Simulation summary

With vdW-DF3-opt1, we obtain for neutral antisite S on the Mo sublattice (S_Mo) (next to 2 S, 2 Se and 2 Te) in Mo₄SSe₃Te₄ (P1) (24-atom supercell, elemental reference states) (remark: doubtful: it includes the strain energy of another functional's geometry) a formation energy of 3.73 eV. Calculations on YAuAgIn (F4̄3m) with PET-OMAD-S (machine-learned potential) yield a shear modulus (Hill average) of 25.15 GPa, a Young's modulus (Hill average) of 69.10 GPa, an elastic constant C11 of 108.3 GPa, an elastic constant C12 of 82.86 GPa, an elastic constant C44 of 39.53 GPa and a Poisson's ratio (Hill average) of 0.374. Calculations on substitutional Mo on the Hf site (Mo_Hf) (3-fold site) in Hf₄SeS (P6̄m2) (substitution level 1/16) with MS1 yield a substitution energy of 2.31 eV. Calculations on IrRh2Zn (I-4m2) with optPBE-vdW yield a density of states within about 0.4 eV of the Fermi level of 0.808 states/eV per atom. Calculations on Co₂PdAu₆ (C2/m) with HISS yield a theoretical band gap of 0.00 eV. With AM05, we obtain for the CsBC₂F₈(010) surface (P2₁/m) (3.8 Å slab) a theoretical smallest direct gap of 6.412 eV. With MS-B86bl, we obtain for the Na₄TlI₅(010) surface (Immm) (9.9 Å slab) an electron affinity of 2.08 eV. With r2SCAN+SOC, we obtain for substitutional S on the Sb site (S_Sb) (site 3 of 3) in GaBPSb (Cm) (substitution level 1/6) a density of states within about 0.4 eV of the Fermi level of 0.144 states/eV per atom. With HISS, we obtain for substitutional Co on the Pt site (Co_Pt) (next to 3 Hf, 1 In and 8 Pt) in HfPt₄In (P2₁/m) (substitution level 1/16) a density of states within about 0.4 eV of the Fermi level of 0.211 states/eV per atom, a spin polarisation near the Fermi level of -2.31 %, a net spin moment of the cell of 2.013 μB and a largest spin moment on one atom of 2.037 μB. Calculations on substitutional Ni on the Pt site (Ni_Pt) in a sheet of PtPdTe₃S (substitution level 1/4) with SCAN+rVV10 yield a substitution energy of 0.81 eV. Calculations on a sheet of HfZrS2Te2 (P2/m) (2 layers) with rVV10 yield a work function of 5.18 eV. With r²SCAN, we obtain for a neutral vacancy on the Ta sublattice (V_Ta) in Hf₂TiTaN (P4/mmm) (periodic cell with 40 atoms) a mean outward shift of the defect site's first shell of neighbours of 0.055 Å and a largest shift of a host atom of 0.179 Å. With GGA-PBEsol, we obtain for neutral antisite Al on the As sublattice (Al_As) in GaAlAsSb (P3m1) (periodic cell with 36 atoms) (remark: doubtful: the moment doesn't fit the electron count, so bands are partly filled on this k-mesh) a net spin moment of the cell of 0.748 μB and a largest spin moment on one atom of 0.052 μB. Calculations on substitutional Al on the Ga site (Al_Ga) (site 2 of 4) in In₄Ga₄SeTe₇ (Pm) (substitution level 1/8) with HSE06+D3(BJ) yield a theoretical widest gap near the Fermi level of 0.937 eV and a theoretical gap between filled and empty levels of 0.937 eV. Calculations on substitutional Hf on the Sc site (Hf_Sc) in ScNi₂Ge₂ (I4/mmm) (substitution level 1/5) with r²SCAN yield a substitution energy of 0.61 eV. With HSE, we obtain for the KGa(001) surface (Pnma) (12.7 Å slab) a work function of 2.41 eV.